Simulation summary

orthorhombic SrGe2O5 [Cmce] / r2SCAN meta-GGA / mean Bader charge (Sr): 1.67 e / mean Bader charge (Ge): 2.49 e / mean Bader charge (O): -1.33 e
orthorhombic SrPdS2 [Cmcm] / r2SCAN meta-GGA / mean Bader charge (Sr): 1.58 e / mean Bader charge (Pd): 0.29 e / mean Bader charge (S): -0.93 e
Zr6FeTe2 [P-62m] / r2SCAN meta-GGA / mean Bader charge (Zr): 0.90 e / mean Bader charge (Fe): -1.99 e / mean Bader charge (Te): -1.70 e
rhombohedral Sr3Ir7Zn2 [R-3m] / r2SCAN meta-GGA / mean Bader charge (Sr): 1.36 e / mean Bader charge (Ir): -0.69 e / mean Bader charge (Zn): 0.38 e
hexagonal Zr2Mo3Co [P63/mmc] / r2SCAN meta-GGA / mean Bader charge (Zr): 1.40 e / mean Bader charge (Mo): -0.65 e / mean Bader charge (Co): -0.87 e
C2H5O5P [P212121] / r2SCAN+rVV10 / mean Bader charge (C): 0.50 e / mean Bader charge (H): 0.46 e / mean Bader charge (P): 3.67 e / mean Bader charge (O): -1.39 e
triclinic K2MgPu3O12 [P-1] / r2SCAN+U / mean Bader charge (K): 0.92 e / mean Bader charge (Mg): 1.78 e / mean Bader charge (Pu): 2.78 e / mean Bader charge (O): -1.00 e
orthorhombic CaPtGa [Pnma] / r2SCAN meta-GGA / mean Bader charge (Ca): 1.39 e / mean Bader charge (Pt): -1.61 e / mean Bader charge (Ga): 0.22 e